Computed values

Ru₃₀W₄₅N₂₅ in the amorphous state, melt-quenched by PBEsol (remark: a learned potential made the glass) => typical distance from N to the nearest N 2.65 Å, typical distance from N to the nearest Ru 2.13 Å, typical distance from N to the nearest W 2.01 Å, typical distance from Ru to the nearest Ru 2.61 Å, typical distance from Ru to the nearest W 2.56 Å, typical distance from W to the nearest W 2.73 Å